Calculated properties

HfNbNiGe<sub>2</sub> (C2/m) / PBEsol / formation energy -0.65 eV/atom
Sc4Ru3Pd (P4/mmm), neutral Ru vacancy (site 2 of 3), 32-atom cell / LDA / density of states within about 0.4 eV of the Fermi level 0.513 states/eV per atom